Computed values

formula, space group, case, method, remark, result
amorphous 5:1:3 indium-gallium-zinc oxide, -, "Zn atom (neighbours O at 1.97, 2.04, 2.07 and 2.16 Å; H at 1.73 Å; nearest metal In at 2.99 Å; 1.52 Å from the defect) at an O vacancy holding one H (charge -1; as H on metal; the missing O was bonded to 1 In, 1 Ga and 1 Zn; nearest metals Zn at 1.5 Å, In at 2.1 Å, Ga at 2.5 Å, Zn at 3.3 Å and Zn at 3.4 Å)", HSE06 on r2SCAN geometries, "such values missed their lab check; a learned potential made the glass; it may ionize in a larger cell; metals trap two of the electrons, and in HSE06 such forms are almost never as stable as charge +1", nuclear quadrupole coupling constant C_Q of ⁶⁷Zn 16.4 MHz; asymmetry ηQ of the quadrupole coupling tensor 0.35
Ru2Al3, I4/mmm, "free-standing 0.36 nm thick (101) film, 6 atomic layers, both faces Al-terminated and cut 0.58 Å above the next Al layer, 300 K, current along [010]", RPBE on rescaled r2SCAN geometries, not checked against measurements; partly reconstructed from the ideal cut, "ballistic conductance divided by width (Gb/W) 2.88 G₀/nm; G_ballistic/A 0.610 ×10¹⁵ S/m²; Sharvin conductance per unit area relative to the bulk value 1.28; bulk-normalized conductivity (CRTA, same τ as bulk) 0.851"
IrAl intermetallic, Pm-3m, "Re diffusing by the vacancy mechanism, on Ir's site, paired with a vacancy of Ir", RPBE on r2SCAN geometries, not checked against measurements; an upper bound; activation energies built on it missed their lab check, "Em (3D) 5.15 eV; highest transition-state energy among the impurity hops, referenced to the ground-state impurity–vacancy complex 4.91 eV"
SiO2 on (11-20)-oriented SiC (4H polytype), -, C atom (bonded to 2 C at 1.64 to 1.65 Å and 1 Si at 1.82 Å; 0.7 Å from the defect's centre; 1.2 Å into the 4H-SiC from the interface) at a Si vacancy (charge -2; 0.7 Å into the 4H-SiC from the interface) in a stack, HSE06 ΔSCF, atoms' shifts narrowly missed their lab check; one small model of the interface; atoms move off their sites; not converged with the cell's size, C 1s core-level shift relative to the mean binding energy inside defect-free 4H-SiC 0.72 eV
α-aluminum oxide, -, "N–Zn defect pair (N_O–Zn_Al), in its lowest form at each charge", DD-r2SCAN, the supercell may bias an open shell's anisotropy; not checked against measurements, "slope of the defect formation energy versus biaxial strain in the (001) plane (tensile positive) for charge state 0 -209 meV/%; lowest slope of formation energy vs. tensile strain among defect orientations, uniaxial stress along [100], charge 0 -98 meV/%; strain derivative of the defect formation energy for uniaxial stress along [100] (tensile strain positive), charge state 0, maximum over defect orientations -58 meV/%"
amorphous In-Zn oxide (In:Zn = 1:3), -, "Zn atom (neighbours O at 1.83, 1.85 and 1.88 Å; nearest metal Zn at 2.79 Å; 2.27 Å from the defect) at an O vacancy (charge +2; the missing O was bonded to 2 In and 2 Zn; nearest metals Zn at 2.3 Å, Zn at 2.4 Å, In at 2.5 Å, In at 2.6 Å and Zn at 2.9 Å)", DFT (r2SCAN), "not checked against measurements; a learned potential made the glass; without the cell's charged background, about 0.2 eV higher per unit of positive charge; with the core hole its sign may differ", "Zn 1s binding energy shift without final-state effects, relative to the Zn average in the defect-free film 1.02 eV; initial-state Zn 1s core-level binding energy shift relative to the same atom in the defect-free structure 1.22 eV"
"RuO4 adsorbed on hydroxylated bixbyite In2O3(111), with 3.4 bridging OH per nm²", -, "coverage 0.56 per nm², intact", r2SCAN+rVV10, not checked against measurements, E_ads (negative for stable adsorption) -1.10 eV
beta-gallium(III) oxide, C2/m, "substitutional Tc on the Ga site, charge +3, spin 1/2, on the Ga site with 4 O at a mean 1.84 Å, about Cs symmetry, nucleus: O with 1 Tc at 1.76 Å and 2 Ga at 1.97 to 2.23 Å, 1.76 Å from the atom with the most spin, mean of 2 alike", hybrid DFT (HSE06), -, principal component of A(¹⁷O) with the smallest absolute value 11.2 MHz; ¹⁷O A-tensor eigenvalue of intermediate magnitude 15.0 MHz; principal component of A(¹⁷O) with the largest absolute value -32.0 MHz; core-polarization contribution to the ¹⁷O isotropic hyperfine coupling constant 7.98 MHz
Al3Ir intermetallic, P6_3/mmc, "isolated 0.85 nm thick (11-20) slab, 4 atomic layers, 300 K, current along [0001]", PBEsol on rescaled r2SCAN geometries, not checked against measurements, "ballistic conductance divided by width (Gb/W) 3.14 G₀/nm; G_ballistic/A 0.285 ×10¹⁵ S/m²; Sharvin conductance per unit area relative to the bulk value 0.727; bulk-normalized conductivity (CRTA, same τ as bulk) 0.530"
HZO (HfZrO4), Pc, "Al–H defect pair (Al_Zr–H_i), polar orthorhombic phase, Hf and Zr in alternate (001) planes, charge +1, spin 1/2, about C1 symmetry, nucleus: Hf with 7 O at 2.05 to 2.27 Å, 2.11 Å from the atom with the most spin", r2SCAN on HSE06 geometries, "a lower, rearranged state exists", atomic spin population (Voronoi partitioning) -0.008 electrons
W diffusion along the (10-13)[1-210] symmetric tilt grain boundary in hcp Ru, -, -, DFT-PBEsol, the same calculation in r2SCAN missed its lab check, "Q = E_f + Em along [1-210] (E_f = 0 if no defect must form) 3.53 eV; Q = E_f + Em along [30-3-2] (E_f = 0 if no defect must form) 5.28 eV; minimum activation energy over directions, referenced to bulk diffusion -2.03 eV; activation enthalpy of s·δ·Dgb relative to volume diffusion, lowest-energy direction -2.34 eV"
amorphous 5:1:6 indium-gallium-zinc oxide, -, "O atom (neighbours Ga at 1.90 Å (which has 4 O), Zn at 2.07 Å (4 O), Zn at 2.19 Å (4 O), In at 2.28 Å (5 O)), defect-free, quenched sample 5, 1 eV broadening, energy scale calibrated to ZnO's measured peak", LAK with a full core hole on r2SCAN geometries, such values missed their lab check; a learned potential made the glass, "X-ray absorption onset E_onset at the O K edge (0.25 Mb criterion) 531.81 eV; E_centroid (O K-edge XAS, 528–548 eV) 538.02 eV; energy of the 1st of 3 peaks in the oxygen K-edge X-ray absorption spectrum 533.7 eV; O K-edge NEXAFS peak energy (2nd peak out of 3) 536.4 eV; O K-edge absorption peak energy (3rd of 3 peaks) 541.9 eV"
H in place of one Al atom 4.3 Å below the Al/Rh-terminated RhAl(110) surface, -, "H sits at the side of the vacancy, whose formation is included", RPBE on rescaled rev-vdW-DF2 geometries, the same calculation in rev-vdW-DF2 missed its lab check on pure metals, "E_f(H_Al) with μ_H = ½ E(H2, g) and μ_Al from bulk Al 2.80 eV"
"antipolar orthorhombic (Pbca) HfO2 doped with 6.25 cat.% Sc, charge-compensated by oxygen vacancies on 1.56% of the O sites", -, "clamped to the polar phase's (001) plane at -1% biaxial strain, in its own lowest orientation, one quasi-random Hf30Sc2O63 cell", DFT (r2SCAN), not checked against measurements, energy relative to the polar orthorhombic Pca2_1 film -18.1 meV per formula unit
amorphous 2:3:1 indium-gallium-zinc oxide, -, "O atom (bonded to 2 In and 1 Ga; 3.16 Å from the defect) at an O vacancy (charge 0; the missing O was bonded to 1 In, 2 Ga and 1 Zn; nearest metals In at 1.6 Å, Ga at 1.7 Å, Ga at 2.3 Å, Zn at 2.8 Å and Ga at 3.4 Å)", HSE06 on r2SCAN geometries, such values missed their lab check; a learned potential made the glass, electric quadrupole coupling constant C_Q of the O-17 nucleus 4.94 MHz
"Cu(100) slab, initially bare, with F surface coverage of 15.8 atoms per square nanometre", -, "removal of one surface atom as CuF(g), 1.01 nm² cell", rev-vdW-DF2//r2SCAN+rVV10, "not checked against measurements; a rebuilt layer, which a real surface needn't reach; an upper bound", "ΔE_removal at the most favorable site found, with any ligands drawn from the surface 2.63 eV"